Computed values

mTASK run on O6SrTeZr (P312) finished: mean electron mass = 0.84 m_e
r²SCAN run on CdHg2MgTe4 (I-42m) finished: mean electron mass = 0.07 m_e